Task: estimate the MACE-MPA-0 (machine-learned potential) result for ordered Ti$_{0.75}$Hf$_{0.25}$C [Cmmm, #65].
Answer: formation energy -0.88 eV per atom

Task: estimate the HSE06 result for Bi$_{3}$In$_{3}$Cu [Fmm2, #42] (remark: doubtful: it includes the strain energy of another functional's geometry).
Answer: formation energy 0.12 eV per atom

Task: estimate the PBEsol result for AlFe$_{8}$Ti$_{3}$ [P3m1, #156].
Answer: formation energy -0.34 eV per atom

Q: What does BEEF-vdW give for TiNb2TaSi4 [Pmm2] (remark: doubtful: it includes the strain energy of another functional's geometry)?
A: The formation energy is -0.35 eV per atom.

Q: What does MACE-MPA-0 (machine-learned potential) give for NaBa3Ta2O9 [P-3m1]?
A: The formation energy is -2.93 eV per atom.

Task: estimate the r²SCAN result for Ag$_{2}$Cu$_{3}$Ru$_{4}$ [Imm2, #44] (remark: doubtful: it includes the strain energy of another functional's geometry).
Answer: formation energy 0.39 eV per atom

Task: estimate the r²SCAN result for Ag$_{4}$V [C2/m, #12].
Answer: formation energy 0.18 eV per atom

Task: estimate the r²SCAN result for Na2BeGeP2 [P3m1].
Answer: formation energy -0.46 eV per atom

Q: What does optB86b-vdW give for V3Rh [Pm-3n] (remark: doubtful: it includes the strain energy of another functional's geometry)?
A: The formation energy is -0.32 eV per atom.

Q: What does SevenNet-0 (machine-learned potential) give for MgZr3Ir2NiGa2 [Amm2]?
A: The formation energy is -0.68 eV per atom.

Q: What does LDA give for In$_{4}$GaP$_{4}$Bi [R3m, #160] (remark: doubtful: it includes the strain energy of another functional's geometry)?
A: The formation energy is -0.11 eV per atom.

Task: estimate the PBEsol result for Mg6S4SeTe [Cm].
Answer: formation energy -1.26 eV per atom

Q: What does r²SCAN give for ordered Cs$_{1.5}$Rb$_{0.25}$K$_{0.25}$CuP [Cm, #8] (remark: doubtful: it includes the strain energy of another functional's geometry)?
A: The formation energy is -0.39 eV per atom.

Task: estimate the MACE-MPA-0+D3(BJ) (machine-learned potential) result for Nb$_{2}$Mg$_{4}$S$_{9}$ [P6$_{3}$/m, #176].
Answer: formation energy -1.18 eV per atom

Task: estimate the TM result for perovskite RuYO$_{3}$.
Answer: formation energy -2.30 eV per atom

Task: estimate the PET-MAD-S 1.6 (machine-learned potential) result for LaSbS [P4/nmm, #129].
Answer: formation energy -1.85 eV per atom

Task: estimate the PBEsol result for V2Ir3Zn [P4/mmm].
Answer: formation energy -0.42 eV per atom

Q: What does r²SCAN give for La6SiPb2 [Amm2]?
A: The formation energy is -0.64 eV per atom.

Q: What does PBEsol give for Fr2HfF6 [P-3m1]?
A: The formation energy is -3.45 eV per atom.

Q: What does PET-OMat-S (machine-learned potential) give for NiPt$_{2}$Zr$_{3}$Si$_{3}$ [P3m1, #156]?
A: The formation energy is -0.94 eV per atom.

Q: What does optB88-vdW give for Mo2VTe6 [C2/m] (remark: doubtful: it includes the strain energy of another functional's geometry)?
A: The formation energy is -0.17 eV per atom.

Task: estimate the PET-OMat-S (machine-learned potential) result for WTi$_{2}$Ge$_{2}$ [P4/mbm, #127].
Answer: formation energy -0.48 eV per atom

In experiments on AlAsO4 (P3121), the formation enthalpy is -1431.1 kJ/mol (298.15 K).
Task: estimate the LDA result for AlAsO$_{4}$ [C222$_{1}$, #20].
Answer: formation energy -2.18 eV per atom

Task: estimate the WC result for MoW$_{2}$Ge$_{6}$ [C222, #21] (remark: doubtful: it includes the strain energy of another functional's geometry).
Answer: formation energy -0.02 eV per atom